{"formula": "monoclinic Ba4CuO5", "sg": "P2_1/m, monoclinic", "xc": "r2SCAN", "volume per atom [Å^3/atom]": 21.2}
{"formula": "trigonal NaMg2PS", "sg": "P3m1, trigonal", "xc": "r2SCAN", "mass density [g/cm³]": 2.07, "energy relative to the most stable decomposition products [meV per atom]": 17}
{"formula": "Fe2O(AsO4)", "sg": "C2/c", "xc": "HSE06", "volume per atom [Å^3/atom]": 12.0}
{"formula": "Sc2Pt3Sn3", "sg": "P63/mcm", "xc": "r2SCAN", "net magnetization [μB per atom]": 0.00}
{"formula": "rhombohedral CoCrO3", "sg": "R3c, rhombohedral", "case": "transition: Curie", "xc": "r2SCAN", "magnetic disordering energy [meV per spin]": 24, "retention of local moment size upon spin disordering [%]": 99, "pressure change on spin disordering [GPa]": 0.0}
{"formula": "tetragonal GdZnBr4Cl", "sg": "P4/n, tetragonal", "xc": "r2SCAN", "computed minimum direct band gap [eV]": 3.02}
{"formula": "tetragonal Zr4NbGa3", "sg": "I4/mcm, tetragonal", "xc": "PBE", "mass density [g/cm³]": 7.14, "energy relative to the most stable decomposition products [meV per atom]": 2, "atomization energy per atom [eV atom⁻¹]": 5.46, "DOS(E_F) [per eV per atom]": 1.13}
{"formula": "orthorhombic Tl3ZnBr5", "sg": "Pnma, orthorhombic", "xc": "r2SCAN+rVV10", "ΔH_f [eV atom⁻¹]": -0.98}
{"formula": "hexagonal CaAgUCl6", "sg": "P-6, hexagonal", "xc": "r2SCAN+rVV10", "shear modulus [GPa]": 20, "Young's modulus of elasticity [GPa]": 52}
{"formula": "T′-phase Nd2CuO4", "xc": "r2SCAN+rVV10", "ΔH_f [eV atom⁻¹]": -2.90}
{"formula": "orthorhombic AlAsO4", "sg": "Cmmm, orthorhombic", "xc": "PBE", "mass density [g/cm³]": 4.93, "energy relative to the most stable decomposition products [meV per atom]": 65, "atomization energy per atom [eV atom⁻¹]": 5.06, "experiment": "AlAsO4 (trigonal, P3121): density 3.36 g/cm³ (293 K, X-ray density)"}
{"formula": "rhombohedral ScHI", "sg": "R-3m, rhombohedral", "xc": "vdW-DF3-opt2", "net magnetization [μB per atom]": 0.00}